First-principles data

Crystal	Case	Functional	Remark	Transition level above valence band of amorphous InGaZn4O7 (+2/+1) [eV]
O vacancy with 2 added H atoms near the amorphous HfO2/amorphous InGaZn4O7 interface	1.8 Å into the amorphous InGaZn4O7 from interface 1	DFT-HSE06	one site in one model; one charge is only metastable; its depth differs with its charge; this method missed its lab check	3.67
an O vacancy with added N near the interface of amorphous Al2O3 on amorphous InGaZn4O7	2.2 Å into the amorphous InGaZn4O7 from interface 1	HISS	one site in one model; a metastable level in HSE06; the glass itself may hold the carrier; includes a wider rearrangement of the stack; the same calculation in HSE06 missed its lab check	2.55